crystal & space group & system & method & d$_{max}$ from Y to its first coordination shell [Å] & strain component in the direction normal to (010) [%] \\
\hline
YAgSe$_2$ & C2/m & biaxial ε$_∥$ = +1%, (010) plane & r2SCAN & 2.906 & -0.627 \\